Calculated properties

formula & space group & system & method & remark & result \\
\hline
CsCl-type FeV & - & -2% biaxial strain in the (001) plane & PBEsol+DMFT & - & theoretical energy band gap 0.00 eV \\
BaTiN₂ & P4/nmm, No. 129 & - & HISS & without LO-TO splitting & highest Γ-point phonon frequency 862 1/cm \\
Mg$_{2}$ZnCd$_{3}$O$_{6}$ & No. 1 & - & PBEsol & doubtful & static relative permittivity 9.7 \\
PbCdSn$_{2}$Te$_{2}$Se$_{2}$ & No. 47 & - & r2SCAN+rVV10 & - & cell volume per atom 28.8 Å³/atom \\
Na$_{2}$TeI$_{6}$ & No. 162 & - & vdW-DF3-opt1 & without LO-TO splitting & highest Γ-point phonon frequency 178 1/cm \\
Nb2Ni3RhAl6 & I4mm & - & PET-OMat-S (machine-learned potential) & - & cell volume per atom 13.9 Å³/atom \\
NaCaLaBr$_{6}$ & No. 143 & -1.5% biaxial strain in the (11-20) plane & r2SCAN+SOC & - & cell volume per atom 27.9 Å³/atom \\
LaYPtCu & No. 38 & on the lattice of LaYPtPd & optPBE-vdW & - & DOS near E$_{F}$ (about ±0.2 eV) 0.817 states/eV per atom; mean magnitude of the group velocity on the Fermi surface 3.801 10⁵ m/s \\
Al$_{2}$CTe & No. 122 & - & PBEsol & - & formation energy per atom -0.15 eV/atom \\
MgTl$_{2}$SiTe$_{4}$ & No. 121 & - & PET-OMat-S (machine-learned potential) & - & K$_{0}$ 20 GPa \\
AlB$_{3}$N$_{3}$P & No. 8 & - & GFN1-xTB (tight binding) & doubtful & hole eff. mass (directional harmonic avg.) 0.499 m0 \\
MnP-type PdSi & Pnma & -1% biaxial strain in the (001) plane & PBEsol & - & DOS near E$_{F}$ (about ±0.2 eV) 0.275 states/eV per atom; energy difference ΔE with respect to the unstrained lattice 2.098 meV per atom; ⟨σ$_{∥}$⟩ (tension positive) -2.320 GPa \\